First-principles data

Q: What does ωB97M-V/SMD//B3LYP-D4 with no outer waters give for [Ir(C₂H₈N₂)(H₂O)₄]³⁺(aq) (octahedral, singlet, ligand bound by 2 amine N; ligand, in any protonation state: ethylenediamine)?
A: The Ir IAO atomic charge is 1.27 e, the intrinsic atomic orbital charge on the ethylenediamine ligand is 0.78 e, the mean net charge per inner-sphere water molecule in the intrinsic atomic orbital basis is 0.24 e and the intrinsic atomic orbital (IAO) charge of the most positive hydrogen is 0.455 e.